Simulation summary

- ordered Zr$_{0.75}$Ti$_{0.25}$ (Pm-3m, No. 221): r2SCAN shear modulus 33 GPa, modulus of elasticity 89 GPa
- BaSr11Co6Si12O42 (P1): r2SCAN+U shear modulus 43 GPa, modulus of elasticity 111 GPa
- AuAlS2 (P63/mmc): r2SCAN+rVV10 shear modulus 33 GPa, modulus of elasticity 89 GPa
- Pb$_{2}$ZrS$_{4}$ (Pbam, No. 55): r2SCAN+rVV10 shear modulus 22 GPa, modulus of elasticity 56 GPa
- ZnNi$_{2}$SbO$_{6}$ (R3, No. 146): r2SCAN shear modulus 69 GPa, modulus of elasticity 185 GPa
- Ca16Mo15SiO48 (P-1): r2SCAN+U shear modulus 86 GPa, modulus of elasticity 222 GPa
- Cu3SbTe4 (I-42m): r2SCAN+rVV10 shear modulus 21 GPa, modulus of elasticity 56 GPa
- TaNb$_{2}$C$_{2}$ (R-3m, No. 166): r2SCAN shear modulus 147 GPa, modulus of elasticity 373 GPa
- AgGe$_{3}$S$_{8}$F$_{48}$ (C2/m, No. 12): r2SCAN+rVV10 shear modulus 6 GPa, modulus of elasticity 16 GPa
- AlB2 (P6/mmm): PBEsol shear modulus 125 GPa, modulus of elasticity 307 GPa [experiment: Young's modulus = 412 GPa]
- Rh$_{2}$Sn$_{3}$ (P6$_{3}$/mmc, No. 194): r2SCAN shear modulus 45 GPa, modulus of elasticity 121 GPa
- BaGaAlS4 (Fddd): r2SCAN+rVV10 shear modulus 21 GPa, modulus of elasticity 55 GPa
- MgIrO$_{4}$ (P2$_{1}$/c, No. 14): PBEsol shear modulus 68 GPa, modulus of elasticity 181 GPa
- Ba$_{3}$MgTa$_{2}$O$_{9}$ (P6$_{3}$/mmc, No. 194): r2SCAN shear modulus 62 GPa, modulus of elasticity 158 GPa
- Er2NpO6 (P42/mnm): r2SCAN+U shear modulus 67 GPa, modulus of elasticity 177 GPa
- CsPr$_{2}$Ag$_{3}$Te$_{5}$ (Cmcm, No. 63): r2SCAN+rVV10 shear modulus 19 GPa, modulus of elasticity 48 GPa
- (H$_{3}$O)$_{4}$HfNbF$_{12}$ (P-1, No. 2): r2SCAN+rVV10 shear modulus 10 GPa, modulus of elasticity 25 GPa
- Mg$_{2}$HfIn$_{3}$ (Cmmm, No. 65): r2SCAN+rVV10 shear modulus 44 GPa, modulus of elasticity 109 GPa
- AlAsO$_{3}$ (R-3, No. 148): r2SCAN+D4 shear modulus 37 GPa, modulus of elasticity 90 GPa
- Ca3Ni6Sb4As2 (Immm): r2SCAN shear modulus 31 GPa, modulus of elasticity 84 GPa
- Fe2Si3 (P-3m1): PBEsol shear modulus 112 GPa, modulus of elasticity 287 GPa
- Y3AsO6 (R-3): r2SCAN shear modulus 59 GPa, modulus of elasticity 156 GPa
- Mn$_{3}$Co$_{4}$Ga (R-3m, No. 166): r2SCAN shear modulus 107 GPa, modulus of elasticity 267 GPa
- Ti$_{2}$MoIr (Fm-3m, No. 225): r2SCAN+rVV10 shear modulus 95 GPa, modulus of elasticity 249 GPa
- La2CCl (R-3m): r2SCAN shear modulus 34 GPa, modulus of elasticity 88 GPa
- Te$_{2}$SeO$_{7}$ (Pmn2$_{1}$, No. 31): r2SCAN+D4 shear modulus 20 GPa, modulus of elasticity 49 GPa
- CaPdIn (P-62m): r2SCAN shear modulus 22 GPa, modulus of elasticity 60 GPa
- Y$_{12}$Cu$_{5}$Bi (Immm, No. 71): r2SCAN shear modulus 23 GPa, modulus of elasticity 60 GPa
- SrGa$_{12}$O$_{19}$ magnetoplumbite: r2SCAN shear modulus 85 GPa, modulus of elasticity 224 GPa
- Hf$_{3}$NbCo$_{8}$ (R3m, No. 160): r2SCAN shear modulus 87 GPa, modulus of elasticity 227 GPa
- TbRhGe (Pnma): r2SCAN shear modulus 57 GPa, modulus of elasticity 148 GPa
- LiCuGa$_{2}$Te$_{4}$ (I-4, No. 82): r2SCAN+rVV10 shear modulus 21 GPa, modulus of elasticity 53 GPa